At the GGA-PBEsol level, Co2NiPd [P2_1/m] shows a density of states within about 0.2 eV of the Fermi energy of 1.118 states/eV per atom, a spin polarization near the Fermi level of -73.58 % and a largest atomic spin magnetic moment of 1.797 μ_B.
According to vdW-DF2, Cr2Pd3Pt5 [Pm] (spin-unpolarized) has a density of states within about 0.2 eV of the Fermi energy of 1.185 states/eV per atom.